Calculated properties

When the (110) surface of Au2AgZn [P4/mmm] (10.4 Å film) is calculated with DFT (PBEsol), the surface energy is 1.05 J/m². When a Mg-on-Li substitution in LiIrF6 [R-3] (substituted fraction x = 1/4) is calculated with MS0 (remark: doubtful: the cells may differ in a second way, such as a distortion that only some of them made, so their differences needn't come from the stated change), the density of states within about 0.4 eV of the Fermi level is 0.367 states/eV per atom. When ZrRuAl [P-62m] is calculated with DFT (r2SCAN), the density of states within about 0.2 eV of the Fermi level is 0.715 states/eV per atom. When PbCd5S3Se3 [Cm] is calculated with hybrid DFT (HSE06), the computed widest gap near the Fermi level is 1.643 eV and the computed gap between filled and empty levels is 1.643 eV. We ran DFT (PBEsol) on NbPt2 [Fmmm] and found that its computed band gap is 0.00 eV. When a (101)-oriented NbW4Mo5 surface [P4/mmm] (thickness t = 9.3 Å) is calculated with hybrid DFT (HSE06), the computed band gap is 0.00 eV. When the (10-10) surface of Sc2HfB6 [P6/mmm] (9.4 Å film) is calculated with HSE12, the computed band gap is 0.00 eV. We ran HSEsol on a (100)-oriented Ag3Zn4Al4 surface [P-1] (thickness t = 4.7 Å) and found that its density of states within about 0.2 eV of the Fermi level is 0.277 states/eV per atom. We ran PET-OMat-S (machine-learned potential) on an As-on-Te substitution (site 5 of 5) in ordered BiSbS0.5Te2.5 [Cm] (substituted fraction x = 1/15) (remark: doubtful: it includes the strain energy of another functional's geometry) and found that its substitution energy is 0.81 eV. We ran DFT (r2SCAN) on AgBi3Te4 [I4/mmm] and found that its density of states within about 0.4 eV of the Fermi level is 0.484 states/eV per atom. We ran hybrid DFT (HSE06) on the (10-10) surface of Ca3PdGa3Ge2 [P-62m] (6.0 Å film) and found that its work function is 3.43 eV. When Hg2Zn2OF6 [Fd-3m] is calculated with DFT (r2SCAN), the computed widest gap near the Fermi level is 1.329 eV and the computed gap between filled and empty levels is 1.329 eV. When a neutral vacancy on the Si sublattice in CaRhSiN [P4/nmm] (32-atom supercell, elemental reference states) is calculated with optB86b-vdW (remark: doubtful: it includes the strain energy of another functional's geometry), the formation energy is 5.41 eV. When a neutral S vacancy (site 2 of 2) in Pt3TeS2Se3 [Cm] (27-atom cell, from the pure elements) is calculated with r2SCAN+D3(BJ), the formation energy is 1.89 eV. We ran SevenNet-l3i5 (machine-learned potential) on ordered In0.75Ga0.25P0.25Sb0.75 [Cm] and found that its lowest optical phonon at the zone centre (negative if imaginary) is 36.00 cm⁻¹. When La4Zn3Ga [R-3m] is calculated with PET-OMat-S (machine-learned potential), the shear modulus (Hill average) is 20.94 GPa, the Young's modulus (Hill average) is 54.42 GPa, the elastic constant C11 is 81.88 GPa, the elastic constant C12 is 30.84 GPa, the elastic constant C13 is 22.90 GPa and the elastic constant C33 is 89.44 GPa.